Calculations on the surface reaction RuCl2(CO)3(ads) + Si(ads) → RuCl(CO)3(ads) + SiCl(ads) on Ru(0001) with harmonic transition-state theory on rev-vdW-DF2 (remark: this method missed its lab check on barriers; a ligand is bound by another atom than usual; only an estimate, as no saddle converged; further bonds break past the saddle) yield a log10 of the site-normalized backward rate constant in s⁻¹ at unit coverages, 300 °C of 3.4. Calculations on the surface reaction BH3* → BH2* + H* over Mo(110) in the presence of 2.3 adsorbed acac groups per nm² (1.75 nm² cell, acac: acetylacetonate) with harmonic transition-state theory on RPBE//rev-vdW-DF2 (remark: the layer rearranges into a higher form than its reference, and a lower one may exist; the layer has a lower arrangement that the search missed; the barrier may be too high, as the path starts above the reactants' lowest state) yield a log10 of the site-normalized backward rate constant in s⁻¹ at unit coverages, 300 °C of 10.1. Calculations on adsorbed HCOOH splitting into adsorbed HCO and OH on Ir(111) predosed with 1.9 (Cp) per nm² (1.61 nm² of surface per periodic cell) with harmonic transition-state theory on RPBE//rev-vdW-DF2 (remark: the layer has a lower arrangement that the search missed) yield a log10 of the site-normalized backward rate constant in s⁻¹ at unit coverages, 300 °C of 9.0. With harmonic transition-state theory on rev-vdW-DF2, we obtain for O3* dissociation to O2* + O* on CO/Rh(111) with 9.9 CO species/nm² (1.01 nm² of surface per periodic cell) (remark: this method missed its lab check on clean surfaces' barriers) a log10 of the site-normalized backward rate constant in s⁻¹ at unit coverages, 300 °C of -2.6 and a log10 of the probability of reaction per impinging gas molecule at 300 °C, provided the layer does not block it of 0.0.